Calculated properties

crystal, symmetry, functional, result
Bi₂O₄Pd, "I4cm, #108", r2SCAN meta-GGA, average partial charge on bismuth by Bader partitioning 1.78 e; average partial charge on palladium by Bader partitioning 0.92 e; average partial charge on oxygen by Bader partitioning -1.12 e
As₂O₈Rb₂Th, "P2₁/c, #14", r2SCAN meta-GGA, average partial charge on rubidium by Bader partitioning 0.88 e; average partial charge on thorium by Bader partitioning 2.90 e; average partial charge on arsenic by Bader partitioning 2.80 e; average partial charge on oxygen by Bader partitioning -1.28 e
Bi₄GdO₈, "Cm, #8", r2SCAN meta-GGA, average partial charge on gadolinium by Bader partitioning 2.18 e; average partial charge on bismuth by Bader partitioning 1.97 e; average partial charge on oxygen by Bader partitioning -1.26 e
Ag₈InZn₂, "C2/m, #12", r2SCAN meta-GGA, average partial charge on silver by Bader partitioning -0.13 e; average partial charge on zinc by Bader partitioning 0.30 e; average partial charge on indium by Bader partitioning 0.45 e
Mn₂Na₃PuS₆, "C2/m, #12", r2SCAN meta-GGA, average partial charge on sodium by Bader partitioning 0.86 e; average partial charge on manganese by Bader partitioning 1.34 e; average partial charge on plutonium by Bader partitioning 1.93 e; average partial charge on sulfur by Bader partitioning -1.20 e
FePd12In3, P4/mmm, r2SCAN meta-GGA, average partial charge on iron by Bader partitioning 0.85 e; average partial charge on palladium by Bader partitioning -0.28 e; average partial charge on indium by Bader partitioning 0.84 e
EuGe₂KO₆, "C2/c, #15", r2SCAN meta-GGA, average partial charge on potassium by Bader partitioning 0.88 e; average partial charge on europium by Bader partitioning 2.18 e; average partial charge on germanium by Bader partitioning 2.43 e; average partial charge on oxygen by Bader partitioning -1.32 e
CeK₂Pa₂Se₆, "C2/m, #12", r2SCAN+rVV10, average partial charge on potassium by Bader partitioning 0.81 e; average partial charge on cerium by Bader partitioning 1.78 e; average partial charge on protactinium by Bader partitioning 2.02 e; average partial charge on selenium by Bader partitioning -1.24 e
Tl4VSe4, I-42m, r2SCAN+rVV10, average partial charge on thallium by Bader partitioning 0.52 e; average partial charge on vanadium by Bader partitioning 1.37 e; average partial charge on selenium by Bader partitioning -0.86 e
H₅KO₈P₂, "P2₁/c, #14", r2SCAN meta-GGA, average partial charge on potassium by Bader partitioning 0.91 e; average partial charge on hydrogen by Bader partitioning 0.67 e; average partial charge on phosphorus by Bader partitioning 3.88 e; average partial charge on oxygen by Bader partitioning -1.50 e
CdNi2F6, P42/mnm, r2SCAN+U, average partial charge on cadmium by Bader partitioning 1.52 e; average partial charge on nickel by Bader partitioning 1.51 e; average partial charge on fluorine by Bader partitioning -0.76 e
CaCl₅K₂Na, "Cmc2₁, #36", r2SCAN+rVV10, average partial charge on potassium by Bader partitioning 0.86 e; average partial charge on sodium by Bader partitioning 0.87 e; average partial charge on calcium by Bader partitioning 1.60 e; average partial charge on chlorine by Bader partitioning -0.84 e